Computed values

crystal; symmetry; method; remark; result
monoclinic Ti5Ge; #12; r2SCAN; the magnetic order is undecided; "maximum local magnetic moment 0.60 Bohr magnetons; volume magnetization μ0M 0.00 T; magnitude of the spin polarization at the Fermi level 0.00 %; magnetic energy difference ΔE = E_other − EFM (lowest-energy other order) -2 meV per magnetic atom"
tetragonal CrRuSbO6; #102; r²SCAN+U; -; "maximum local magnetic moment 2.38 Bohr magnetons; volume magnetization μ0M 0.12 T; magnetic energy difference ΔE = E_other − EFM (lowest-energy other order) -83 meV per magnetic atom"
tetragonal Cm4CN; #91; r²SCAN+rVV10; -; "maximum local magnetic moment 6.67 Bohr magnetons; volume magnetization μ0M 2.68 T; magnitude of the spin polarization at the Fermi level 32 %; magnetic energy difference ΔE = E_other − EFM (lowest-energy other order) 85 meV per magnetic atom"
orthorhombic La2FeGe4; #38; PBEsol; the magnetic order is undecided; "maximum local magnetic moment 1.37 Bohr magnetons; volume magnetization μ0M 0.14 T; magnitude of the spin polarization at the Fermi level 14 %; magnetic energy difference ΔE = E_other − EFM (lowest-energy other order) 0.0 meV per magnetic atom"